Computed values

According to r²SCAN, an interstitial He atom in ε-SnAg3 has a binding energy of one added He atom of -2.46 eV, a volume that one added He atom takes up of 19.0 Å³ and a change of the cell's net moment with one He atom added of 0.00 μB.

According to r²SCAN, PdHf4C3 in P63/mmc, No. 194 has a shear modulus of 110 GPa and a Young's modulus of 279 GPa.